Simulation summary

| crystal | space group | case | functional | result | experiment |
|---|---|---|---|---|---|
| PbTi11N11 | P4/nmm | no spin | DFT-r2SCAN | mean atomic volume 10.8 Å3/atom | - |
| Cr₆PdGa₄ | P4/mmm | - | DFT-r2SCAN | mean atomic volume 13.8 Å3/atom | - |
| corundum-type vanadium trioxide | - | - | DFT-r2SCAN | bulk modulus B 201 GPa | bulk modulus = 167.82 GPa (α-Al2O3 type (trigonal), single crystal, 298 K, isothermal, Hill average, ultrasonic pulse) |
| YbBeF₄ | Pnna | - | DFT-HSE06 | net magnetization 0.00 Bohr magnetons per atom | - |
| Cr₂Ga₃Si | P4/mmm | - | DFT-r2SCAN | density ρ 6.02 g/cc; decomposition energy (negative if stable) 203 meV/atom; E_coh per atom 3.31 eV atom⁻¹; Fermi-level density of states 0.41 per eV per atom | - |
| CrTh₂N₄ | I4/mmm | (101) slab | DFT-r2SCAN | electron work function 3.93 eV | - |
| AcAgO2 | R-3m | - | DFT-r2SCAN | formation enthalpy -2.32 eV atom⁻¹ | - |
| Mn₆MoReN₈ | F-43m | - | DFT-r2SCAN | density ρ 6.20 g/cc; decomposition energy (negative if stable) 31 meV/atom; E_coh per atom 4.94 eV atom⁻¹; Fermi-level density of states 0.35 per eV per atom | - |
| BiSnGeO₅ | P1 | - | r2SCAN+rVV10 | formation enthalpy -1.65 eV atom⁻¹ | - |
| Zr3I4Br2 | P31m | - | DFT-r2SCAN | computed minimum direct energy gap 0.65 eV; computed band gap in the presence of spin-orbit coupling 0.52 eV | - |
| LaCuS2 | P3m1 | (01-12) surface | DFT-r2SCAN | surface energy 0.40 J m⁻² | - |
| Bi₄TeS₅ | P-3m1 | - | r2SCAN+rVV10 | density ρ 6.78 g/cc; decomposition energy (negative if stable) 144 meV/atom; E_coh per atom 3.09 eV atom⁻¹ | - |